Calculated properties

Crystal & Case & Method & Remark & Log10 of the rate constant of crossing the barrier in s⁻¹ (from an intermediate, 100 °C) & Log10 of the rate constant of crossing the barrier in s⁻¹ (from an intermediate, 200 °C) & Log10 of the rate constant of crossing the barrier in s⁻¹ (from an intermediate, 300 °C) & Log10 of the rate constant of crossing the barrier in s⁻¹ (from an intermediate, 400 °C) \\
\hline
hydroxylated bixbyite In2O3(111), with 3.4 bridging OH per nm² & reaction O-H* + SnMe(NMe2)3 → O-SnMe(NMe2)2* + HNMe2 (first ligand exchange), 1.78 nm² cell & transition-state theory on rev-vdW-DF2//r²SCAN+rVV10 & r2SCAN+rVV10 missed its lab check on barriers; a barrierless path may exist; the products lie above the transition state; the saddle may be that of another motion & 11.0 & 11.4 & 11.6 & 11.8 \\